- N_O in a-InGaZnO4, on a threefold-coordinated O site with In neighbors at 2.05, 2.06 and 2.12 Å in the pristine host: HSE06 (relaxed in HSE06) (remark: a learned potential made the glass; not checked against measurements, and a related check on crystals missed; the RPA puts such levels lower in energy; one site in one model; includes a lasting rearrangement of the glass) (1+/1−) CTL below the CBM 0.91 eV
- the reaction Ta((CH3)3CNH)(NH)* → Ta((CH3)3CN)(NH)* + H* on N-terminated ε-TaN(10-11): harmonic transition-state theory on RPBE//rev-vdW-DF2 lg(k_fwd/s⁻¹) at 200 °C 5.7, lg(k_fwd/s⁻¹) at 300 °C 6.9, lg(k_fwd/s⁻¹) at 400 °C 7.8, common logarithm of the rate constant of the back reaction in s⁻¹ per site, at 300 °C and unit coverages -0.1
- Ta_W–H_ad defect pair in a free-standing trigonal-prismatic (2H) WSe2 monolayer: dielectric-dependent range-separated hybrid r²SCAN thermodynamically stable charge state with the Fermi level at mid-gap 0.00 e, maximum stable defect charge q_max 0.00 e, most negative stable charge state -1 e
- GaAs, As antisite on the Ga site (As(Ga)), charge +1, spin 1/2, about Td symmetry, nucleus: Ga with 4 As at 2.45 to 2.46 Å, 6.13 Å from the atom with the most spin, mean of 12 alike: DFT-HSE06 (remark: the isotropic part lacks core polarization) isotropic hf interaction constant a of ⁶⁹Ga 20.4 MHz, ⁶⁹Ga anisotropic hyperfine parameter b (A∥ = a + 2b) 1.02 MHz
- a free-standing (001) film of 8 cation layers cut from polar orthorhombic (Pca21) Hf0.5Zr0.5O2, polar axis c, Hf and Zr in alternate planes, with 2 H2O taken up on each face per 26 Å² cell, faces named by its polarization as cut: PBEsol on r²SCAN+rVV10 geometries (remark: not checked against measurements; the film left that phase as it relaxed, and what it became depends on the search; sensitive to the arrangement of H) E_vac at the face with positive polarisation charge referenced to E_vac at the face with negative polarisation charge 0.00 eV
- amorphous Al2O3 film surface with an areal OH density of 7.2/nm², reaction Mo(C6H6)2 → Mo(C6H6)* + C6H6, 1.11 nm² slab cell, gas phase at 10 Pa: transition-state theory on optB88-vdW//r²SCAN+rVV10 (remark: r2SCAN+rVV10 missed its lab check on sticking probabilities; a higher saddle may lie on the way; a lower path may exist; a structure isn't fully relaxed; an upper limit; one patch of a glass that a learned potential made; the slab has a lower form) log10 of the reactive sticking probability at 250 °C -9.6
- gaseous RhFCl⁺, triplet, cation of: chlorofluororhodium: ωB97X-D3(BJ) (remark: a ground state's spin is unsure) Rh Hirshfeld charge 1.01 e, F Hirshfeld charge -0.14 e, Cl Hirshfeld charge 0.12 e, Hirshfeld spin population ρ_spin(Rh) 1.23, Hirshfeld spin population ρ_spin(F) 0.26, Hirshfeld spin population ρ_spin(Cl) 0.52
- a free-standing (110) film of 8 cation layers cut from polar orthorhombic (Pca21) ZrO2, polar axis c, with 3 × (O replaced by 2 F) on each face per 37 Å² cell: r²SCAN+rVV10 (remark: not checked against measurements; it may have no barrier to the lower form; only metastable; the k-mesh can miss a band edge) depth of the valence band maximum below the higher of the two surface vacuum levels 9.74 eV, lower of the two faces' vacuum levels minus the valence band edge energy 9.62 eV, electron affinity (E_vac − EC), higher-E_vac face 5.25 eV, electron affinity relative to the lower of the film's two vacuum levels 5.12 eV, computed bandgap (counting any surface states) 4.49 eV
- Al(CH3) on Al/Co-terminated CoAl(110): rev-vdW-DF2 (remark: this method missed its lab check) formation energy relative to Al(s), CH4(g) and H2(g) -0.93 eV
- product adduct of the vapor-phase abstraction step IrF6 + H → IrF5 + HF, triplet state: PBE0-D3(BJ)//ωB97X-D3(BJ) (remark: not checked against measurements; strong spin-orbit coupling is left out) ΔH_298 with respect to the isolated reactants -310.8 kJ mol⁻¹
- gaseous AlCl(NMe2)2, name: chlorobis(dimethylamido)aluminium: ωB97M-V//ωB97X-D3(BJ) (remark: not checked against measurements) IE_ad 7.93 eV, adiabatic electron affinity 0.11 eV, negative-ion vertical detachment energy 1.34 eV
- an interstitial O2 molecule in amorphous In-Ga-Zn oxide (In:Ga:Zn = 1:3:6), at a site beside a void where it rests at charge 0 as a triplet O2 molecule, with O bonded to no metal, and O bonded to no metal: DFT-HSE06 (remark: a learned potential made the glass; not checked against measurements, and a related check on crystals missed; one site in one model) (0/2−) CTL below the CBM 0.51 eV, (0/1−) CTL below the CBM 0.30 eV, (1−/2−) CTL below the CBM 0.72 eV
- vacant O site near the boundary between non-crystalline HfO2 and non-crystalline SiO2, 0.3 Å into the amorphous HfO2 from interface 1, total charge 0, reaction: the O vacancy + H2 → 2 H on its cations: RPBE (remark: one path at one site in one model; the H2 is bound to the site; not checked against measurements) energy of the transition state with respect to the neutral site plus free H2 1.20 eV, formation energy of the final state from the neutral site and gas-phase H2 -0.03 eV
- gaseous NH, name: imidogen: ωB97M-V//ωB97X-D3(BJ) proportion of N 2p character in the vertically ionised molecular orbital 99 %, root-mean-square orbital radius r_rms of the electron removed by vertical ionization 0.9 Å
- Al2Ti (#65), Al vacancy defect (Vac(Al)), Al 2b site, a < b: RPBE + dilute-defect thermodynamics (remark: not checked against measurements) effective energy of formation of the defect at low temperature, stoichiometric crystal 1.57 eV
- aqueous oxidation of the Si-H bond of Si(OSiH3)(SiH3)(OH)-H (a cluster model of silicon with oxygen) by HO2⁻, explicit solvation by 3 extra waters, 1 molar etchant, oxidation in more than one elementary step: DLPNO-CCSD(T)/CBS//B3LYP-D4 plus ωB97M-V/SMD solvation (remark: this method missed its lab check) Gibbs free energy barrier at 25 °C (largest rise from the reactants or any preceding minimum) 43.3 kJ mol⁻¹, log10 of the reaction rate per bond in 1/s from the Eyring equation at 25 °C with 1 M etchant 5.2
- bare TiN(100) slab, bis(ethylcyclopentadienyl)ruthenium adsorbed on a full inhibitor layer of 1,2,4-triazole (bound by triazole → C2H2N3* + ½ H2; 5.6 per nm²), less one molecule per cell,, 1.78 nm² supercell: optB88-vdW//r²SCAN+rVV10 (remark: not checked against measurements) non-dissociative adsorption energy (negative if bound) -1.16 eV
- reaction Ru(cymene)(chd)(g) + 2 CH3CH(CH3)OH(g) → Ru(s) + C6H6(g) + 2 CH3C(CH3)O(g) + 5 C2H4(g), chd: 1,3-cyclohexadiene, cymene: p-cymene: CCSD(T) with measured sublimation enthalpies ΔrH(298 K) 3.53 eV
- gas-phase reaction AlHI2 → AlHI + I: ωB97M(2)//PBE0-D3(BJ) (remark: not checked against measurements) bond dissociation enthalpy, ΔH_298 340.0 kJ mol⁻¹
- isolated Nb atom on unsupported graphene with a divacancy whose rim has 4 C sites occupied by N: HSE06+rVV10 on r²SCAN+rVV10 geometries (remark: not checked against measurements; leaving the opening costs more) penetration barrier through the sheet from the landing site 0.86 eV
- elementary step HI(ads) + Cl(ads) → HCl(ads) + I(ads) on Mo(110): harmonic transition-state theory on optB88-vdW//rev-vdW-DF2 (remark: the same calculation in rev-vdW-DF2 missed its lab check on barriers) log10(kf/s⁻¹) at 200 °C, per site at unit coverages 10.8, log10(kf/s⁻¹) at 300 °C, per site at unit coverages 11.2, log10(kf/s⁻¹) at 400 °C, per site at unit coverages 11.4, common logarithm of the rate constant of the back reaction in s⁻¹ per site, at 300 °C and unit coverages 10.4
- C (#227), F at a substitutional site (F(C)), N↑ − N↓ equivalent to 2 μB at q = -1 and 1 μB at q = -2: DD-r²SCAN (remark: from an extrapolated curve; such barriers missed their lab check, and real ones can be far lower) classical e⁻ capture barrier (CCD curve crossing, q_initial = -1) 0.03 eV
- 6-atom silver cluster on the (111) surface of silicon, each top Si atom capped by one H, before reaction with the surface: DFT-PBEsol (remark: the same calculation in r2SCAN+rVV10 missed its lab check; a larger cell may hold a lower, longer shape; rests on an intact structure that is metastable against reacting with the surface) energy of the heaped or upright form less the flat-lying form 0.01 eV
- cubic BAs, Ga dopant on a B site (Ga(B)), electrically neutral, 1x10^20 defects/cc: HSE06 (partly with r²SCAN force constants) + T-matrix and Boltzmann transport (remark: the same calculation in r2SCAN missed its lab check) mean phonon-defect scattering rate τ⁻¹ at 1.5 THz from the force-constant perturbation VK alone 0.083 ns⁻¹, mean phonon-defect scattering rate τ⁻¹ at 2 THz from the force-constant perturbation VK alone 0.28 ns⁻¹, mean phonon-defect scattering rate τ⁻¹ at 3 THz from the force-constant perturbation VK alone 2.1 ns⁻¹, mean phonon-defect scattering rate τ⁻¹ at 4 THz from the force-constant perturbation VK alone 23 ns⁻¹, mean phonon-defect scattering rate τ⁻¹ at 6 THz from the force-constant perturbation VK alone 50 ns⁻¹, mean phonon-defect scattering rate τ⁻¹ at 8 THz from the force-constant perturbation VK alone 20 ns⁻¹
- the transition state in the aqueous cleavage of the Ge-Ge bond of GeH(GeH3)2-GeH3 (a cluster model of germanium) by HF, 3 further explicit waters, etchant at 1 mol/L, direct path with no adduct; at this point: Ge-F forms, Ge-Ge breaks and 4 H transfers: B3LYP-D4/C-PCM germanium–germanium separation along the bond to the leaving group 3.541 Å, magnitude of the imaginary wavenumber 207 cm⁻¹, interatomic distance r(Ge-F) for the developing bond 1.869 Å, angle between the forming bond and the leaving-group bond 175 degrees
- an isolated pair of neutral Kr and Tl atoms, lowest electronic state found, classical scattering by the repulsive part of the potential, by centre-of-mass energy: scalar-relativistic MP2 (remark: not checked against measurements) σMT(E = 100 eV) 5.49 Å², σMT(E = 300 eV) 3.46 Å², σMT(E = 1000 eV) 1.97 Å², σMT(E = 3000 eV) 1.07 Å²
- β-Si3N4 (P63/m), Mg on Si's site next to interstitial O, charge -2, atom: Mg with 4 N at 1.94 to 2.02 Å and 1 O at 2.04 Å, part of the defect: DFT-r2SCAN QTAIM atomic charge of Mg in the ground state 1.62 e
- Al7BN8 (#8), Na interstitial defect (Na(i)), ordered compound, μi set to the pure elements: rev-vdW-DF2 with HSE06 band edges (remark: a lower state may be missing; not checked against measurements) formation energy with the Fermi level at midgap 3.37 eV, equilibrium charge state for a mid-gap Fermi level 1 e
- a stack of α-In2Se3 (fourfold side down), α-In2Se3 (fourfold side down) and α-In2Se3 (fourfold side up) (bottom to top) in AbBcA BaAcB AcBbA stacking, sites lettered from the bottom, anions in capitals: optB86b-vdW (remark: not checked against measurements; rough, as the gap is nearly or fully closed; a negative gap means that bands overlap) computed bandgap -0.06 eV
- gas-phase oxygen transfer Ir(acac) + N2O → IrO(acac) + N2, acac: acetylacetonate: ωB97M-V//ωB97X-D3(BJ) Eckart-barrier tunneling enhancement factor at the highest saddle point of the singlet route at 100 °C 1, Eckart-barrier tunneling enhancement factor at the highest saddle point of the singlet route at 200 °C 1, Eckart-barrier tunneling enhancement factor at the highest saddle point of the singlet route at 300 °C 1, Eckart-barrier tunneling enhancement factor at the highest saddle point of the singlet route at 400 °C 1
- perovskite SrHfO3 with 1 Sc for Hf and 1 Nb for Hf in 8 formula units, lowest arrangement found, stress-free, space group P-1, pseudocubic axes a ≤ b ≤ c, single domain at 0 K and fixed strain: DFT-PBEsol (remark: the same calculation in r2SCAN+rVV10 missed its lab check) minimum eigenvalue of the total (electronic + ionic) dielectric tensor 33.2, second-largest principal static dielectric constant 34.7, maximum principal static relative permittivity 39.5
- a-InZnO (In:Zn = 1:3), O atom (of those within 4 Å) whose 1s level changes most at an O vacancy holding one H (charge +1): LAK ΔSCF on r²SCAN geometries (remark: not checked against measurements; a learned potential made the glass; without the cell's charged background, about 0.2 eV higher per unit of positive charge; some sites aren't minima in HSE06; some sites include a lasting rearrangement of the glass) O 1s XPS binding-energy shift from the element's mean in the defect-free film (12-site average) 0.16 eV, O 1s core-level binding energy shift relative to the O average in the defect-free film (minimum over 12 sites) -0.47 eV, O 1s core-level binding energy shift relative to the O average in the defect-free film (maximum over 12 sites) 0.58 eV